Simulation summary

Compound; Symmetry; Theory; Magnetic moment [μB per atom]
ZnRuSbO6; P42nm; r2SCAN; 0.0
MoNi2Pt9; P4/mmm; r2SCAN; 0.4
WCr2B4; Immm, No. 71; r2SCAN; 0.0
RbAg2CeCl8; P-1, No. 2; r²SCAN+rVV10; 0.0
Y2Ru2Zn; C2/c; r2SCAN; 0.1
BiMn2PtO8; Cmmm, No. 65; r²SCAN+U; 0.6
KVBrCl4; C2/m, No. 12; r²SCAN+U+rVV10; 0.1
scheelite-type sodium gadolinium tungstate; I-4, No. 82; r2SCAN; 0.6
MnRhGe; P6_3/mmc, No. 194; r2SCAN; 1.3
Cu3(PO4)F3; R3, No. 146; r2SCAN; 0.0
ScZr2In; P4/mmm, No. 123; r2SCAN; 0.0
Cr23C6; Fm-3m, No. 225; r2SCAN; 0.1